| crystal | space group | case | method | theoretical band gap [eV] | lab value |
|---|---|---|---|---|---|
| AgBiS2(11-20) surface | R-3m | 8.1 Å thin film | LDA | 0.57 | bulk AgBiS2 (phase not stated): band gap = 0.9 eV (reflectivity) |
| ordered Hf0.25Zr0.75N | Fmmm | - | PBE+rVV10L | 0.00 | - |